Calculated properties

Task: estimate the HISS result for oxygen vacancy (V_O) in amorphous indium gallium zinc oxide with In:Ga:Zn = 10:1:1 (Fermi level at the conduction band edge, relative to ½O2) (remark: a learned potential made the glass; not checked against measurements).
Answer: standard deviation among samples of the sum E_f(most stable site) + long-range Em, charge +2 0.21 eV